Computed values

When a Bi_V center in WVS4 (P-6m2) (1 out of 4) is calculated with PBE+D3(BJ) (remark: doubtful: the average over energy may be far from the value at the Fermi level itself, and can even change the other way), the average DOS within approximately ±0.4 eV of the Fermi level is 0.346 states/eV per atom.
We ran PBE+D3(BJ) on Al substituting for Sn in NbSnS4 (P-3m1) (1 in 4) and found that its average DOS within approximately ±0.4 eV of the Fermi level is 0.433 states/eV per atom.
When Hf substituting for Ta in Ta3Sn (Pm-3n) (16.7% Hf) is calculated with LAK (remark: doubtful: the average over energy may be far from the value at the Fermi level itself, and can even change the other way), the average DOS within approximately ±0.4 eV of the Fermi level is 0.966 states/eV per atom.
We ran rSCAN on TaWMo2Se8 (Pmm2) (remark: doubtful) and found that its average DOS within approximately ±0.4 eV of the Fermi level is 0.237 states/eV per atom.
When zirconium sulfocarbide MAX phase is calculated with DFT-LDA, the average DOS within approximately ±0.4 eV of the Fermi level is 0.238 states/eV per atom.
We ran DFT (PBE) on L10 PdPt (P4/mmm) (remark: doubtful) and found that its average DOS within approximately ±0.4 eV of the Fermi level is 1.537 states/eV per atom.
When Nb2WMoSe8 (Pmm2) is calculated with GFN1-xTB (tight binding), the average DOS within approximately ±0.4 eV of the Fermi level is 0.602 states/eV per atom.
When a Mo_Ta center (site 1 of 3) in ZrTa6C7 (R-3m) (x_Mo = 5.56%) is calculated with r2SCAN meta-GGA, the average DOS within approximately ±0.4 eV of the Fermi level is 0.289 states/eV per atom.
We ran DFT (PBEsol) on a neutral V_Nb center (next to 5 C) in TiNbCN (P-6m2) (36-atom supercell) and found that its average DOS within approximately ±0.4 eV of the Fermi level is 0.391 states/eV per atom.
When layered LiTiO2 is calculated with DFT-LDA, the average DOS within approximately ±0.4 eV of the Fermi level is 0.396 states/eV per atom.
When a neutral Sb vacancy in Pt6InSb (P4/mmm) (32-atom cell) is calculated with DFT (PBE), the average DOS within approximately ±0.4 eV of the Fermi level is 0.600 states/eV per atom.
We ran r2SCAN+D3(BJ)-ATM on O substituting for N (next to 3 Mo and 3 W) in TaW2Mo2N5 (P3m1) (1 in 20) and found that its average DOS within approximately ±0.4 eV of the Fermi level is 0.422 states/eV per atom.
When a neutral P vacancy in ZnGePAs (R3m) (28-atom cell) is calculated with DFT-LDA, the average DOS within approximately ±0.4 eV of the Fermi level is 0.270 states/eV per atom.
When Ba4Mg2In2SiGe3 (Fmm2) is calculated with r2SCAN meta-GGA, the average DOS within approximately ±0.4 eV of the Fermi level is 0.417 states/eV per atom and the energy relative to the composition-weighted average of Ba2MgInGe2 and Ba2MgInSi2 in their Pmm2 forms is 1.424 meV/atom.
We ran DFT (PBE) on a neutral V_Pt center in PtAgCu3 (R3m) (35-atom supercell) and found that its average DOS within approximately ±0.4 eV of the Fermi level is 0.374 states/eV per atom.
When a neutral O_i center in Nb3CP2 (R32) (24-atom supercell) is calculated with DFT (PBE), the average DOS within approximately ±0.4 eV of the Fermi level is 0.466 states/eV per atom.
We ran r2SCAN meta-GGA on a S_N center in CrMo3C2N2 (P-3m1) (1 out of 8) (remark: doubtful) and found that its average DOS within approximately ±0.4 eV of the Fermi level is 0.359 states/eV per atom.
When ZrTiAl2Sb2 (F222) is calculated with LDA (VWN), the average DOS within approximately ±0.4 eV of the Fermi level is 0.468 states/eV per atom.
When a neutral Se_Te center in PtSeTe (P-3m1) (24-atom supercell) is calculated with DFT (PBE), the average DOS within approximately ±0.4 eV of the Fermi level is 0.366 states/eV per atom.
We ran DFT-LDA on Zr4GeSb7 (Pm) and found that its average DOS within approximately ±0.4 eV of the Fermi level is 0.307 states/eV per atom.
When an Ag_Cu center (12-fold site) in Cu2Sb (dicopper antimonide) (P4/nmm) (-1.5% biaxial strain in the (001) plane, 1/16 doping) is calculated with DFT (PBE), the average DOS within approximately ±0.4 eV of the Fermi level is 0.307 states/eV per atom.
When a neutral V_N center in cubic scandium mononitride (32-atom supercell) is calculated with DFT-LDA, the average DOS within approximately ±0.4 eV of the Fermi level is 0.153 states/eV per atom.
When CrTaSe4 (Pmn21) is calculated with rev-vdW-DF2, the average DOS within approximately ±0.4 eV of the Fermi level is 0.382 states/eV per atom, the electron spin polarization in an energy window around EF is 13.68 % and the highest spin moment of any atom is 2.609 μB.
When WMoGeSi3 (P21/m) is calculated with DFT (PBE), the average DOS within approximately ±0.4 eV of the Fermi level is 0.165 states/eV per atom.